r²SCAN run on HoCoC2 (space group Amm2) finished: reflectivity at 450 nm = 40 %, reflectivity at 550 nm = 33 %, reflectivity at 633 nm = 37 %, reflectivity at 650 nm = 39 %
r²SCAN run on tetragonal CaYAu2 (space group P4/mmm) finished: electric field gradient V_zz at Ca = 0.86 ×10²¹ V/m², asymmetry parameter of the electric field gradient at Ca = 0.00, magnitude of the Ca quadrupole coupling constant = 0.844 MHz, highest NQR transition frequency for Ca = 0.181 MHz, electric field gradient V_zz at Y = -1.55 ×10²¹ V/m², asymmetry parameter of the electric field gradient at Y = 0.00
r²SCAN run on tetragonal SrCaGa (space group I4mm) finished: electric field gradient V_zz at Sr = -0.89 ×10²¹ V/m², asymmetry parameter of the electric field gradient at Sr = 0.00, magnitude of the Sr quadrupole coupling constant = 6.54 MHz, highest NQR transition frequency for Sr = 1.09 MHz, electric field gradient V_zz at Ca = 0.78 ×10²¹ V/m², asymmetry parameter of the electric field gradient at Ca = 0.00
r²SCAN run on orthorhombic Ba2Pd2Ge (space group Fdd2) finished: average volume per atom = 26.3 Å³/atom
r²SCAN run on orthorhombic LaAuO2 (space group Immm) finished: hole eff. mass (b direction) = 0.25 m0, a-axis hole effective mass = 1.5 m0, m_h* along c = 8.4 m0
r²SCAN run on RbNaYF5 (space group C2/c) finished: average volume per atom = 19.5 Å³/atom
r2SCAN+U+rVV10 run on trigonal CsScVI6 (space group P312) finished: VBM-referenced center of mass of the occupied I 5p partial DOS = -2.11 eV
r²SCAN run on ZrTiNi (space group Pnma) finished: imaginary part of the interband dielectric function at 0.5 eV = 60, imaginary part of the interband dielectric function at 0.75 eV = 43, imaginary part of the interband dielectric function at 1 eV = 39, imaginary part of the interband dielectric function at 1.25 eV = 33, imaginary part of the interband dielectric function at 1.5 eV = 27, imaginary part of the interband dielectric function at 2 eV = 21
r²SCAN run on Er2HfS5 (space group Pnma) finished: electron effective mass along the b axis = 0.48 m0, effective electron mass in the c direction = 0.87 m0, electron m* (∥ a) = 1.3 m0
r²SCAN run on tetragonal Ta2MnRu (space group P4/mmm) finished: free-carrier plasma frequency = 5.02 eV, Fermi-surface rms average of v_F = 4.57 ×10⁵ m/s, ρ·λ = 10.1 ×10⁻¹⁶ Ω m², smallest intraband plasma frequency = 4.95 eV, ω_p,max = 5.14 eV, electrical resistivity times electron mean free path (ρ·λ) for transport along the best axis = 9.52 ×10⁻¹⁶ Ω m²
r²SCAN run on Tm6TeO12 (space group R-3) finished: average volume per atom = 12.9 Å³/atom
r²SCAN run on tetragonal Ti3GaN (space group P4/mbm) finished: total magnetic moment per atom = 0.08 Bohr magnetons per atom
r²SCAN run on tetragonal BaSr3 (space group P4/mmm) finished: Ba–Sr nearest-neighbor distance = 4.22 Å, shortest Sr–Sr bond length = 4.22 Å
r2SCAN+rVV10 run on monoclinic AgHgBrF2 (space group P21/m) finished: average volume per atom = 18.9 Å³/atom
r2SCAN+rVV10 run on monoclinic Na2PmAcSe4 (space group P2/m) finished: mean Bader charge on sodium atoms = 0.86 e, mean Bader charge on promethium atoms = 1.89 e, mean Bader charge on actinium atoms = 1.98 e, mean Bader charge on selenium atoms = -1.40 e
r²SCAN run on Hf2Zn2Al (space group P4/mbm) finished: Hf 5d contribution to N(E_F) in states per eV per Hf atom = 0.83, Zn 3d contribution to N(E_F) in states per eV per Zn atom = 0.018, Al 3p contribution to N(E_F) in states per eV per Al atom = 0.17
r²SCAN run on rhombohedral La3Pd7Au2 (space group R-3m) finished: reflectivity at 450 nm = 53 %, reflectivity at 550 nm = 54 %, reflectivity at 633 nm = 55 %, reflectivity at 650 nm = 55 %
r²SCAN run on AgHgVO4 (space group C2) finished: formation energy per atom = -1.42 eV atom⁻¹
r2SCAN+rVV10 run on triclinic C10H14B2Cl4MnN2O4 (space group P-1) finished: bulk-to-shear modulus ratio = 2.54, longitudinal acoustic velocity = 4.30 km s⁻¹, shear wave velocity = 2.18 km s⁻¹, Debye velocity = 2.45 km s⁻¹, T_D = 332 K, κ_ph,min = 1.0 W/mK
r2SCAN+rVV10 run on LaRuGeO (space group P4/nmm), 99Ru Mössbauer spectrum finished: chemical isomer shift of Ru relative to ruthenium metal = -0.50 mm/s, quadrupole coupling eQV_zz at the Ru site = 0.66 mm/s, electric field gradient V_zz at Ru = 8.57 ×10²¹ V/m², asymmetry parameter of the electric field gradient at Ru = 0.00
r2SCAN shifted to the HSE06 gap run on cubic TiFeRuSn (space group F-43m) finished: linear absorption coefficient (direct transitions, 589 nm) = 57 per μm, ideal PCE at 0.5 μm absorber thickness (direct transitions only) = 0.1 %
r²SCAN run on cubic LaAgZn2 (space group Fm-3m) finished: abs. cross section per particle volume (small sphere in water, 400–700 nm) = 21 μm²/μm³, abs. cross section per particle volume (small sphere in water, 700–1350 nm) = 4.8 μm²/μm³
r2SCAN+rVV10 run on orthorhombic Y5Bi4Te (space group Immm) finished: mean Bader charge on yttrium atoms = 1.70 e, mean Bader charge on bismuth atoms = -1.75 e, mean Bader charge on tellurium atoms = -1.49 e
r²SCAN run on tetragonal Sr2MgPt4Sb3 (space group P-4m2) finished: electronic DOS at the Fermi energy = 0.40 per eV per atom